With M11-L, we obtain for monoclinic AlPSe in P2_1/m, #11 an average electron effective mass of 0.37 m_e.
Calculations on monoclinic Ge2ZrF8 in C2/m, #12 (+1% uniaxial strain along [010]) with rev-vdW-DF2 (remark: doubtful) yield an average electron effective mass of 1.37 m_e.